Zirconium at an interstitial site ($\mathrm{Zr_{i}}$) in monoclinic hafnium oxide (minimum-energy geometry along the jump path) was studied in r2SCAN meta-GGA (remark: a rival form or path lies close; not checked against measurements), where its relaxation volume ΔV$_{rel}$ of the +2 charge state, Fermi energy at the valence band edge equals 11.2 Å3 and its trace of the relaxation volume tensor for q = +2, E$_{F}$ at the CBM equals 12.9 Å3.
A substitutional gallium dopant ($\mathrm{Ga_{C}}$) in cubic carbon in Fd$\bar{3}$m, #227 (most stable configuration of each charge state) was studied in HSE06 hybrid DFT, where its relaxation volume ΔV$_{rel}$ of the +1 charge state, Fermi energy at the valence band edge equals 10.7 Å3, its trace of the relaxation volume tensor for q = +1, E$_{F}$ at the CBM equals 11.6 Å3, its dΔE_f/dε for (001) in-plane biaxial strain (positive in tension), q = +1, ε$_{F}$ = 0 at the VBM equals -553 meV/%, its strain sensitivity of the defect formation energy under [110] uniaxial tensile stress, signed minimum over orientations (q = +1, Fermi level at VBM) equals -308 meV/% and its maximum strain derivative of the defect formation energy over orientations, uniaxial tension along [110], charge state +1, Fermi level at the VBM equals -240 meV/%.
Within DFT (PBEsol), zirconium at an interstitial site ($\mathrm{Zr_{i}}$) in 4H-silicon carbide (minimum-energy geometry along the jump path) (remark: not checked against measurements) is found to have a defect relaxation volume for q = 0 of 21.9 Å3.
Within r2SCAN (VASP), Pd on Al's site at the coherent twin boundary on (111) in cubic aluminum in Fm$\bar{3}$m, #225 is found to have a relaxation volume far from the fault of -3.4 Å3.